First-principles data

GeIn2Te4 (R3m) by r²SCAN → density of electronic states g(E) within roughly 0.4 eV on either side of the Fermi level 0.228 states/eV per atom
BiTaS4 (P-6m2) by LDA → density of electronic states g(E) within roughly 0.4 eV on either side of the Fermi level 0.648 states/eV per atom
rock-salt scandium mononitride (Fm-3m) by WC → density of electronic states g(E) within roughly 0.4 eV on either side of the Fermi level 0.039 states/eV per atom
Au2AgPd5In2 (Pm) by LAK → density of electronic states g(E) within roughly 0.4 eV on either side of the Fermi level 0.384 states/eV per atom
ordered Hf0.125Ti0.875Si (Pm), V(Ti)× (site 1 of 7), 32-atom simulation cell by r²SCAN → density of electronic states g(E) within roughly 0.4 eV on either side of the Fermi level 0.444 states/eV per atom
TaWMo5P7 (P3m1), V(Mo)× (site 4 of 5), 42-atom simulation cell by PBEsol → density of electronic states g(E) within roughly 0.4 eV on either side of the Fermi level 0.413 states/eV per atom
TiMoS4 (P-6m2) by LDA (remark: doubtful) → density of electronic states g(E) within roughly 0.4 eV on either side of the Fermi level 0.237 states/eV per atom
Hf3Nb5C7N (Amm2) by r²SCAN → density of electronic states g(E) within roughly 0.4 eV on either side of the Fermi level 0.290 states/eV per atom
tetratantalum hafnium pentacarbide (R-3m), N(C) (site 1 of 3), doped with 20% nitrogen by r²SCAN → density of electronic states g(E) within roughly 0.4 eV on either side of the Fermi level 0.267 states/eV per atom
Al4N3P (P3m1), Ge(P), substituted fraction x = 1/4 by PBE+D3 → density of electronic states g(E) within roughly 0.4 eV on either side of the Fermi level 0.117 states/eV per atom
YNbMo4 (F-43m), neutral Mo vacancy, 24-atom cell by PBEsol → density of electronic states g(E) within roughly 0.4 eV on either side of the Fermi level 0.872 states/eV per atom
WNbSe2Te2 (P3m1), W(Nb)×, 24-atom simulation cell by optB88-vdW (remark: doubtful) → density of electronic states g(E) within roughly 0.4 eV on either side of the Fermi level 0.348 states/eV per atom
Pd2PtCo3O6 (C2/m) by PBE → density of electronic states g(E) within roughly 0.4 eV on either side of the Fermi level 0.298 states/eV per atom
Nb2SC MAX phase (P63/mmc), V(S)×, 32-atom simulation cell by PW91 → density of electronic states g(E) within roughly 0.4 eV on either side of the Fermi level 0.453 states/eV per atom
LiAg3 (P63/mmc) by PBE → density of electronic states g(E) within roughly 0.4 eV on either side of the Fermi level 0.301 states/eV per atom
cubic silicon diphosphide, Ge(Si), substituted fraction x = 1/8 by PBEsol → density of electronic states g(E) within roughly 0.4 eV on either side of the Fermi level 0.152 states/eV per atom